Formula	Symmetry	Method	Electrons per atom (filled shells, Ni 3d)	Band centre from the Fermi level (filled shells, Ni 3d) [eV]	Electrons per atom (filled shells, In 5s)	Band centre from the Fermi level (filled shells, In 5s) [eV]	Electrons per atom (filled shells, In 5p)	Band centre from the Fermi level (filled shells, In 5p) [eV]
In₂NiMg	Cmcm	r2SCAN meta-GGA	9.0	-1.70	1.2	-5.92	2.6	-3.34